Computed values

a-InGaZnO (In:Ga:Zn = 5:1:6), O atom (bonded to 3 In and 1 Zn; 3.38 Å from the defect) at an O vacancy (charge +2; the missing O was bonded to 1 In, 1 Ga and 1 Zn; nearest metals Zn at 2.4 Å, Ga at 2.7 Å, In at 2.8 Å, Zn at 3.2 Å and Zn at 3.3 Å) by HSE06 on r2SCAN geometries (remark: such values missed their lab check; a learned potential made the glass) → ¹⁷O QCC (C_Q) -1.84 MHz
gaseous Mo(PF3)5, name: pentakis(trifluorophosphine)molybdenum by ωB97X-D3(BJ) → shortest Mo–P bond length (central atom to ligand) 2.215 Å, largest Mo–P separation between centre and ligand 2.330 Å, smallest P–Mo–P bond angle 88 degrees, largest phosphorus–molybdenum–phosphorus bond angle 179 degrees
silanol-terminated SiO2(101) in the α-cristobalite structure, α_OH = 4.9 OH/nm² (single silanols only), reaction O-GaEt2* + H2O → O-GaEt(OH)* + C2H6 (co-reactant's ligand exchange; following O-H* + GaEt3 → O-GaEt2* + C2H6; the grafted Ga is bonded to one O and one OH of the surface), 1.63 nm² simulation cell by rev-vdW-DF2//r2SCAN+rVV10 (remark: not checked against measurements) → adsorption energy before reaction (negative if bound) -0.79 eV, E(separated products) − E(separated reactants) -0.66 eV, reaction energy for the lowest-energy site found, between separated reactants and separated products -1.10 eV, energy of the adsorbed products relative to the separated reactants, before desorption -0.83 eV, energy required to desorb the gaseous product 0.16 eV
gas-phase reaction between OsO4 and H2O yielding the addition product OsO3(OH)2 by PBE0-D3(BJ)//ωB97X-D3(BJ) (remark: not checked against measurements) → enthalpy of activation at 298 K (singlet pathway, from separated reactants) 105.4 kJ/mol